First-principles data

According to rev-vdW-DF2//r²SCAN+rVV10, the etch step *WOF + *F → WOF2(g) (the W is an adatom, and takes F from the terrace) on W(110) with its terrace covered by 3.5 F per nm² (cell area 1.13 nm²) (remark: not checked against measurements) has an activation barrier of 0.65 eV and a reverse barrier (from the adsorbed products) of 0.14 eV.

At the rev-vdW-DF2 level, dissociation of adsorbed HCHO into adsorbed HCO and an adsorbed H atom on Ni-terminated δ-Ni₂Si(100) (axes b < a < c) (remark: not checked against measurements) shows a reaction energy (each species adsorbed separately) of -0.11 eV.

At the transition-state theory on ωB97M-V//r²SCAN+rVV10 level, the reaction O-H* + VO(OiPr)3 → O-VO(OiPr)2* + iPrOH (first ligand exchange) on α-cristobalite SiO₂(101) with single silanols (one OH per surface Si) at 4.9 per nm² (surface supercell of 1.63 nm²) (remark: r2SCAN+rVV10 missed its lab check on barriers) shows a log10 of the rate constant of crossing the barrier in s⁻¹ (from the adsorbed state, 100 °C) of 1.8, a log10 of the rate constant of crossing the barrier in s⁻¹ (from the adsorbed state, 200 °C) of 4.0, a log10 of the rate constant of crossing the barrier in s⁻¹ (from the adsorbed state, 300 °C) of 5.4 and a log10 of the rate constant of crossing the barrier in s⁻¹ (from the adsorbed state, 400 °C) of 6.4.

At the rev-vdW-DF2//r²SCAN+rVV10 level, the reaction HfCl4 → HfCl4* (between the inhibitors) at a full inhibitor layer of 3-hexyne (bound by hexyne + H* → C6H11*; 2.7 per nm²) on amorphous TiO2 with 4.1 OH per nm² (1.46 nm² cell) (remark: not checked against measurements; a lower path may exist; one patch of a glass that a learned potential made; the top may be a constrained point on the way into the layer) shows a transition-state energy (relative to the separated reactants) of -0.01 eV and an activation barrier (from the adsorbed state) of 1.57 eV.

At the r²SCAN level, substitutional titanium on an tantalum site in a-Ta₂N (average over sites) (remark: not checked against measurements; a learned potential made the glass; sites were chosen for an easy hop of the host's atom) shows a binding energy to a neighbouring Ta vacancy (positive if they attract) of 0.16 eV, a barrier to hop into a neighbouring Ta vacancy of 0.74 eV and an activation energy of the vacancy hop relative to Ta's own (barrier difference less binding) of -0.10 eV.

According to r²SCAN+rVV10, one Ar atom in glassy Ta₂O₅ (closest guest–host pair Ar···O at 2.64 Å, in one cell's bottleneck centred 1.24 Å from the nearest atom of the glass without the guest) (remark: not checked against measurements; a learned potential made the glass; bonds of the glass change; one of the path's saddles is unconfirmed, so the barrier may be too low) has a barrier to permeation (highest point of the easiest path through the glass, relative to the free gas) of 3.78 eV, a barrier to diffusion (highest point of the easiest path through the glass, relative to the lowest site) of 3.14 eV and a zero-point correction to the barrier to permeation of 0.03 eV.

According to r²SCAN, a Zn atom (bonded to 3 O and 1 H; to 4 O without the defect; 1.77 Å from the defect) at an O vacancy holding one H (charge +1; as H on metal; the missing O was bonded to 2 In, 1 Ga and 1 Zn; nearest metals Ga at 1.7 Å, Zn at 2.0 Å, In at 2.6 Å, In at 2.9 Å and Ga at 3.2 Å) in low-density amorphous structure of InGaZnO₄ at 5.53 grams per cubic centimetre (remark: not checked against measurements; a learned potential made the glass; without the cell's charged background, about 0.2 eV higher per unit of positive charge; with the core hole its sign may differ) has an initial-state Zn 1s binding-energy shift (relative to its element's mean in the defect-free film) of 0.80 eV and an initial-state Zn 1s binding-energy shift (relative to the same atom without the defect) of 0.77 eV.

At the PBEsol on rescaled r²SCAN geometries level, a free-standing 1.83 nm diameter [110] nanowire of RhAl (space group Pm-3m) (84 atoms per repeat, as Al42Rh42, 300 K, current along the wire) (remark: not checked against measurements; the k-mesh may miscount a channel) shows a ballistic conductance of 11.0 G₀, a ballistic conductance per cross-sectional area of 0.325 ×10¹⁵ S/m², a ratio to the bulk's ballistic conductance per area of 0.769 and a ratio to the bulk's conductivity (at the same constant relaxation time) of 0.415.

At the CCSD(T)//ωB97X-D3(BJ) level, the TiH⁻ + F dissociation channel of electron attachment to an isolated TiHF molecule (remark: not checked against measurements) shows a thermochemical threshold energy at 0 K of 5.66 eV.

At the r²SCAN+rVV10 level, AsH₃ on the fluorinated β-Ga₂O₃(010) surface carrying 2.9 terminal and 8.7 bridging F atoms per nm² (molecular adsorption, coverage 0.73 nm⁻²) (remark: the surface is metastable, as it has a lower form; a bond of the surface opens) shows a shortest bond from adsorbate As to surface Ga of 2.45 Å and a largest change in As-H bond length on adsorption of -0.029 Å.

At the DD-RSH-CAM level, Rh on the Mo site (RhMo) in molybdenite (MoS₂) (space group P6₃/mmc, hexagonal) (remark: less sure for a partly filled d or f shell) shows a transition level above valence band (+1/0) of 0.23 eV, a transition level below conduction band (+1/0) of 1.24 eV, a transition level above valence band (0/-1) of 0.69 eV and a transition level below conduction band (0/-1) of 0.78 eV.

At the r²SCAN level, N in an interstitial position (Nᵢ) in ordered Hf₀.₅Zr₀.₅O₂ (space group P-1, triclinic) (ordered alloy) (remark: the spin is unsure; a lower state may be missing) shows a unpaired electrons (charge +3) of 0.0, a unpaired electrons (charge +2) of 1, a unpaired electrons (charge +1) of 0.0, a unpaired electrons (charge -1) of 0.0 and a local moment on the N atom (charge +2, in its PAW sphere) of 0.52 μB.

According to RPBE on rescaled rev-vdW-DF2 geometries, atomic hydrogen incorporated interstitially just below the (111)-oriented Ir surface (H coverage 10.3 atoms/nm² (6 per cell), most weakly bound atom at its most stable subsurface site within 2.15 Å of the surface, the rest staying adsorbed) (remark: the same calculation in rev-vdW-DF2 missed its lab check on pure metals; metastable, as a structure with another adatom moved lies lower) has an energy relative to H on the surface of 1.35 eV.

According to rev-vdW-DF2//r²SCAN+rVV10, MoO2Cl2 adsorbed on bare GaN(10-10) (coverage 1.01 per nm², reacted: split into MoO2Cl (on Ga and N) and Cl (on Ga), 1 Mo-Cl bond opened) (remark: not checked against measurements; other products may be lower) has a reactive adsorption energy from the gas (negative if exothermic) of -3.12 eV.

According to r²SCAN+rVV10, one Ar atom in glassy HfO₂ (at one supercell's bottleneck, ringed by 5 Hf and 5 O atoms and centred 1.43 Å from the nearest atom of the empty host, with a closest Ar–O contact of 2.46 Å) (remark: a learned potential made the glass; bonds of the glass change) has a length of the hop over the barrier of 3.3 Å, a largest net move of an atom of the glass in the hop over the barrier of 1.4 Å, a barrier of that single hop from its shallower side (at coarser settings) of 0.24 eV and a barrier of that single hop from its deeper side (at coarser settings) of 2.57 eV.

At the r²SCAN level, As diffusion in fcc Cu (bulk) (remark: this method missed its lab check) shows an energy of the substitutional As above the most stable state of As there of 0.00 eV and an energy of the pair of substitutional As and a vacancy on Cu sites above the most stable state of As there of 0.84 eV.